First-principles data

Within r2SCAN+U+rVV10, triclinic BiNi2O6Sb (No. 2) is found to have a max. atomic moment of 1.68 μ_B, a volume magnetization μ0M of 0.00 T and a magnetic energy difference ΔE = E_other − EFM (lowest-energy other order) of -36 meV per magnetic atom.